Calculated properties

With MACE-MPA-0 (machine-learned potential), we obtain for Rb3CuI2 (space group Immm) (ε_biax = +0.5% in the (001) plane) (remark: without LO-TO splitting) a highest-frequency Γ mode without LO–TO splitting of 78 1/cm.

Calculations on ZrCuSiAs-type LaZnAsO (space group P4/nmm) with optB88-vdW+U (remark: without LO-TO splitting) yield a highest-frequency Γ mode without LO–TO splitting of 423 1/cm.

With DFT-r2SCAN, we obtain for La3Y3Bi3Te2Se (space group Cm) a softest optical mode frequency at q = 0 (negative if unstable) of 52.13 1/cm.

Calculations on Au3Ag3Al2 (space group P-62m) with DFT-PBEsol yield a ΔE_f of -0.24 eV atom⁻¹.

Calculations on SrZrAs2O8 (space group C2/m) with DFT-r2SCAN (remark: without LO-TO splitting) yield a highest-frequency Γ mode without LO–TO splitting of 948 1/cm.

With DFT-PBEsol, we obtain for ZnMg3SeTe3 (space group Pmm2) a direction-averaged hole mass m_h (harmonic mean) of 0.682 m_0, a Hill-averaged shear modulus G_H of 14.28 GPa, a Young's modulus (Voigt–Reuss–Hill average) of 38.38 GPa, a ν_H of 0.344 and a longitudinal wave velocity of the polycrystalline aggregate of 3.812 km/s.

Calculations on Te (space group P3121) (-0.5% [0001] uniaxial strain) with PBEsol+D3(BJ) (remark: doubtful: it relaxed to a cell whose proportions differ from the given one's by over 8%) yield an energy relative to the unstrained structure of 0.134 meV atom⁻¹ and a uniaxial tensile stress (negative in compression) of -0.278 GPa.

Calculations on YPb2NbO6 (space group C2/m) with DFT-HSE06 yield a theoretical band-gap energy of 3.06 eV.

With DFT-r2SCAN, we obtain for Gd2La2O3N (space group Pm) an average volume per atom of 16.0 Å3/atom.

Calculations on BaRhZn2 (space group R-3m) with WC (remark: doubtful) yield a ⟨v_F⟩ of 3.820 10⁵ m/s.

With LAK, we obtain for Pd2AuZn3 (space group P4/mmm) an average volume per atom of 15.6 Å3/atom.

With DFT-r2SCAN, we obtain for Ba2PtO4 (space group Pbam) (remark: without LO-TO splitting) a highest-frequency Γ mode without LO–TO splitting of 567 1/cm.

Calculations on Pb3MgSeTe3 (space group Amm2) with DFT-r2SCAN (remark: without LO-TO splitting) yield a highest-frequency Γ mode without LO–TO splitting of 200 1/cm.

With DFT-r2SCAN, we obtain for half-Heusler HfPtGe an average volume per atom of 19.3 Å3/atom.

Calculations on BeCu2GeS4 (space group I-42m) with PET-OMAD-S (machine-learned potential) (remark: without LO-TO splitting) yield a highest-frequency Γ mode without LO–TO splitting of 555 1/cm.

With DFT-HSE06, we obtain for Ag3SbO4 (space group P-43n) an average volume per atom of 15.8 Å3/atom.

Calculations on NaLiCd2I6 (space group Cm) with DFT-HSE06 yield a theoretical band-gap energy of 3.30 eV.

With DFT-PBEsol, we obtain for B5N2As3 (space group Imm2) a softest optical mode frequency at q = 0 (negative if unstable) of 144.0 1/cm.

Calculations on SrCa2O3 (space group P-3m1) (P = 6 GPa) with DFT-r2SCAN yield a theoretical band-gap energy of 3.91 eV.

Calculations on BaMgZn2Ga2 (space group P-3m1) with DFT-HSE06 yield an elastic stiffness constant C33 of 83.91 GPa, an elastic stiffness constant C44 of 22.49 GPa, a ν_H of 0.236, a longitudinal wave velocity of the polycrystalline aggregate of 4.080 km/s, a transverse elastic wave velocity in the polycrystal of 2.399 km/s and a Debye temperature from elastic constants of 279.7 K.

With DFT-HSE06, we obtain for Rh4Sn3Pb5 (space group P-43m) (+1.2% [110] uniaxial strain) an energy relative to the unstrained structure of 0.616 meV atom⁻¹ and a uniaxial tensile stress (negative in compression) of 0.873 GPa.

Calculations on Ti2WRh3 (space group P4/mmm) with HSEsol yield a density of states within about 0.2 eV of the Fermi energy of 0.516 states/eV per atom.

With DFT-HSE06, we obtain for Zr2CB (space group Pmma) (remark: doubtful: it includes the strain energy of another functional's geometry) a ΔE_f of -0.64 eV atom⁻¹.

With DFT (LDA), we obtain for NaBeN (space group P63/mmc) a ΔE_f of -0.74 eV atom⁻¹.